{"compound": "Co3Ge4IrTa4", "space_group": "Pm", "method": "PBEsol", "volume [Å³ per atom]": 14.0}
{"compound": "La3BiSe2", "space_group": "P-3m1", "system": "(10-10) surface, 3.8 Å film", "method": "LDA", "remark": "doubtful", "density of states within about 0.2 eV of the Fermi level [states/eV per atom]": 0.298}